First-principles data

* LuZrGa4 [I-4m2], (001) surface: DFT-r2SCAN (remark: on the Lu side of (001), next to Ga and Lu) N$_2$ dissociation barrier relative to the adsorbed molecule at the r2SCAN level 0.42 eV, E$_{FS}$(N$_2$ dissociation, adjacent fragments, r²SCAN) -2.37 eV